DFT results

| Formula | Space group | Case | Method | Lowest plasmon resonance energy (max-conductivity or avg. polarization) [eV] |
|---|---|---|---|---|
| LiCuMn5Te8 | P-42m, #111 | wavelength: 633, thickness: 10 | r2SCAN, for the best-conducting or the mean polarisation | 1.63 |
| MgCu3 | Pm-3m, #221 | - | r2SCAN, for the best-conducting or the mean polarisation | 9.91 |